rhombohedral CsTlO₂ in R-3m
functional: r²SCAN, over all directions
CBM effective mass: 0.35 m_0

Mg3Al2N4 in C2/c
functional: HSE06 with spin-orbit coupling where it matters, over all directions
CBM effective mass: 0.30 m_0